Calculations on Nb on the Ti site (Nb(Ti)) (site 2 of 3) in TiSiC2 (P3m1) (1 in 12) with GGA-PBEsol yield a highest spin moment of any atom of 0.067 μB.
Calculations on SrMn2O4 (C2/c) with PBE+U yield a highest spin moment of any atom of 3.787 μB.